Simulation summary

| crystal | symmetry | functional | sizes of spin moments (with spin-orbit coupling, Cr) [μB] | net spin moment (with spin-orbit coupling) [μB per formula unit] |
|---|---|---|---|---|
| CrLi6I8 | I4/mmm, no. 139 | r2SCAN+U+rVV10 | 3.77 | 4.00 |